{"compound": "MgZnO2", "space_group": "P3m1", "system": "(11-20) surface, 6.5 Å film", "method": "PBE0@PBE", "electron affinity χ [eV]": 2.89}
{"compound": "CdI2-type H2ZnO2", "system": "freestanding sheet, 1 layer", "method": "PBEsol+D3(BJ)+U", "ionization energy [eV]": 4.14}
{"compound": "Ir3Rh", "space_group": "I4/mmm", "system": "(100) surface, 7.6 Å film", "method": "PET-MAD-S 1.6 (machine-learned potential)", "surface energy σ [J/m2]": 2.94}
{"compound": "matlockite-type SrFCl", "space_group": "P4/nmm", "system": "(100) surface, 6.2 Å film", "method": "GGA-PBE", "mean NN distance [angstrom]": 2.610, "slab thickness d between the centres of the outermost atoms [angstrom]": 5.470, "min. internuclear distance [angstrom]": 2.324}
{"compound": "ZrSc5VTe2", "space_group": "Amm2", "method": "LDA", "average DOS within approximately ±0.4 eV of the Fermi level [states/eV per atom]": 0.798, "alloy formation enthalpy from the P-62m parent compounds Zr6VTe2 and Sc6VTe2 [meV/atom]": -19.46}
{"compound": "(11-20) KTlBr2 surface", "space_group": "P-3m1, no. 164", "system": "9.0 Å film", "method": "GGA-PBEsol", "electron affinity χ [eV]": 2.37}
{"compound": "InGaSe2", "space_group": "R3m, no. 160", "system": "freestanding sheet, 2 layers", "method": "PBE+D3(BJ)", "remark": "doubtful", "electron affinity χ [eV]": 4.36}
{"compound": "ZrSnS4", "space_group": "P2/m, no. 10", "method": "PBE+D3(BJ)", "remark": "without LO-TO splitting", "highest Γ-point phonon frequency [1/cm]": 327}
{"compound": "Ti2NbVO8", "space_group": "C222, no. 21", "method": "GGA-PBE", "mean bond length at the Nb site for 6-fold coordination [angstrom]": 1.990}
{"compound": "α-tin(II) oxide", "space_group": "P4/nmm, no. 129", "system": "freestanding sheet, 3 layers", "method": "LDA", "cleavage energy Ecl [J/m2]": 0.50}
{"compound": "(11-20) Mg2SSe surface", "space_group": "R-3m, no. 166", "system": "9.4 Å film", "method": "GGA-PBEsol", "mean NN distance [angstrom]": 2.546, "slab thickness d between the centres of the outermost atoms [angstrom]": 7.812, "min. internuclear distance [angstrom]": 2.478}
{"compound": "α-cristobalite silicon(IV) oxide", "space_group": "P41212, no. 92", "method": "LDA", "cell length a [angstrom]": 4.928, "cell parameter along the c axis [angstrom]": 6.837, "density [g cm⁻³]": 2.404, "mean NN distance [angstrom]": 1.610, "min. internuclear distance [angstrom]": 1.610, "measured": "a = 4.97, c = 6.94 Å (low-cristobalite), density = 2.26 g/cm³ (cristobalite, X-ray density, phase in fly ash sintered at 1200 C, X-ray diffraction)"}